Simulation summary

PBEsol on HSE06 geometries predicts that the Y–vacancy complex (Y_Al–V_Al) in 2H-AlN (charge 0, spin 3/2, about Cs symmetry, nucleus: N with 3 Al at 1.87 to 1.89 Å, with the most spin, mean of 2 alike) has an isotropic ¹⁴N hyperfine coupling a of 7.06 MHz, an axial ¹⁴N hyperfine coupling b (A∥ = a + 2b) of 10.4 MHz, a quadrupole coupling eQVzz/h of ¹⁴N of 4.49 MHz and a net spin on the atom (in its Voronoi cell) of 0.704 electrons.
r2SCAN on HSE06 geometries gives the Sn–vacancy complex (Sn_Ga–V_Ga) in wurtzite GaN (charge +1, spin 3/2, about Cs symmetry, nucleus: N with 3 Ga at 1.93 to 1.95 Å, 3.63 Å from the atom with the most spin) (remark: the ground state is unsure; in a test radical the isotropic part was over 25% off the all-electron value) an isotropic ¹⁴N hyperfine coupling a of 19.6 MHz and an axial ¹⁴N hyperfine coupling b (A∥ = a + 2b) of 12.4 MHz.
HSE06 gives the Be–Si complex (Be_B–Si_B) in hexagonal BN (at the measured lattice, charge -1, spin 1/2, about C1 symmetry, nucleus: N with 2 B at 1.41 to 1.44 Å and 1 Si at 1.70 Å, 1.7 Å from the atom with the most spin) (remark: this charge is never the stable one) an isotropic ¹⁴N hyperfine coupling a of 19.3 MHz, an axial ¹⁴N hyperfine coupling b (A∥ = a + 2b) of 2.93 MHz, a quadrupole coupling eQVzz/h of ¹⁴N of -0.95 MHz, a field-gradient asymmetry η of 0.23, a net spin on the atom (in its Voronoi cell) of 0.056 electrons and a net s spin on the atom (in its PAW sphere) of 0.007 electrons.